Calculated properties

CuAgB2S2Se2 [C2] / r2SCAN / average bond length from Cu to its 4 closest atoms 2.410 Å / average bond length from Ag to its 4 closest atoms 2.526 Å
LaIrNi [Imma] / MACE-MPA-0 (machine-learned potential) / K0 136 GPa